Simulation summary

A neutral vacancy on the Li sublattice (VLi) in ilmenite-type LiTaO₃ (space group R3̄) (supercell size: 40 atoms) was studied in DFT-PBEsol, where its average outward displacement of the defect's nearest neighbors equals 0.087 Å and its largest host-atom relaxation distance equals 0.152 Å.

A neutral N vacancy (site 2 of 3) in HfTi4N5 (space group R-3m) (40-atom cell, from the pure elements) was studied in PET-MAD-S 1.6 (machine-learned potential), where its formation energy equals 2.73 eV.

Within DFT-PBE, a (100) slab of ZrSnTe (space group P4/nmm) (thickness t = 10.3 Å) is found to have a DOS near E_F (about ±0.2 eV) of 0.450 states/eV per atom.

Within DFT-PBEsol, a neutral vacancy on the Ti sublattice (VTi) in TiRuO₄ (space group P4̄2₁m) (supercell size: 24 atoms, reference: pure elements) is found to have a formation energy of 9.45 eV.

A (100) film of MgAg3 (about 8 Å thick) was studied in DFT (LDA) (remark: doubtful), where its DOS near E_F (about ±0.2 eV) equals 0.316 states/eV per atom.

A sheet of O1-NiO₂ (space group P3̄m1) (2 monolayers) was studied in LDA+U, where its theoretical minimum vertical band gap equals 1.610 eV.

A (010) slab of ordered Ge₀.₅Si₀.₅O₂ (space group P2₁/c) (thickness t = 10.9 Å) was studied in HSE06@PBE, where its E_vac − E_CBM equals 5.17 eV.

Within vdW-DF-cx, a sheet of ordered GaTe₀.₇₅S₀.₂₅ (remark: doubtful: it includes the strain energy of another functional's geometry) is found to have an E_mix (reference: GaS and GaTe sheets of the same type) of 33.08 meV atom⁻¹.

Within PBE+D3(BJ), NaCl-type SrO is found to have a theoretical widest DOS gap near the Fermi level E_F of 3.258 eV and a theoretical HOMO-LUMO gap of 3.258 eV. As measured, SrO (Fm-3m) has a band gap of 5.8 eV.

Within PET-OMAD-S (machine-learned potential), a neutral vacancy on the Ag sublattice (VAg) in Pt₃Ag (space group Cmmm) (+0.5% biaxial (110) strain, 32-atom supercell, Pt-rich conditions) is found to have a formation energy of 1.15 eV.

Within SevenNet-l3i5+D3(BJ) (machine-learned potential), a neutral vacancy on the Be sublattice (VBe) (6-fold site) in Be₃CS (space group P3m1) (-1.2% biaxial epitaxial strain on (0001) (ordered-phase indexing), 35-atom simulation cell, elemental phases as reference) is found to have a formation energy of 1.13 eV.

An Al-for-Sn substitution (AlSn) in Mg₂SnGeO₆ (space group R3) (substitution level 1/4) was studied in DFT-PBEsol, where its total spin moment m_s of the cell equals 1 Bohr magnetons and its maximum spin magnetic moment on a single atom equals 0.136 Bohr magnetons.